Crystal & Case & Functional & Remark & Result \\
\hline
initially clean Nb(110) after adsorption of 13.0 I atoms per nm² & 0.92 nm^2 surface supercell & r2SCAN+rVV10 & a rebuilt layer, which a real surface needn't reach; from a provisional projection & ICOHP_avg,before of retained Nb–Nb back bonds for surface Nb that ends up bonded to 1 added I -1.97 eV; final-state average ICOHP of the unbroken back bonds to Nb of surface Nb atoms having 1 added I neighbors -2.00 eV \\
H-adsorbed NbN(100) (θ = 20.6 H/nm², initially adsorbate-free surface) & 0.78 nm^2 surface supercell & r2SCAN+rVV10 & a rebuilt layer, which a real surface needn't reach; from a provisional projection & ⟨ICOHP⟩ of intact N–Nb back bonds before modification (lifted surface N bearing 3 added H) -3.66 eV; post-modification average ICOHP of the intact back-bonds to Nb from a raised surface N coordinated to 3 added H -2.75 eV \\